Calculated properties

parallel bilayer of MoGe2N4 in AbBcBbA AbBcBbA stacking, atomic planes listed from the bottom, A/B/C for anions and a/b/c for cations by DFT-LDA (remark: not checked against measurements) -> relative stacking energy (reference: AbBcBbA BcCaCcB) 53.79 meV per unit cell, interlayer separation measured between the facing planes of atoms 3.570 Å